Q: What does r2SCAN shifted to the HSE06 gap give for Sr$_2$FeN$_2$ (C2/m, No. 12)?
A: The n (E ∥ b, λ = 589 nm) is 2.86, the principal refractive index at 589 nm (axis inclined 21° to c) is 3.07 and the real part of the refractive index at 589 nm with the electric field 54° off the a axis is 3.21.

Q: What does r2SCAN give for Li3SbSe3 (R3c)?
A: The mean Bader effective charge Q$_B$ of Li is 0.89 e, the mean Bader effective charge Q$_B$ of Sb is 0.91 e and the mean Bader effective charge Q$_B$ of Se is -1.19 e.